When Sb2Te2Se(0001) on cubic HfO2(111) is calculated with r²SCAN+rVV10, the ideal work of separation (W_sep) is 0.312 J/m^2, the shortest interatomic distance across the interface is 3.30 angstrom and the interface dipole (ID) is -0.105 eV.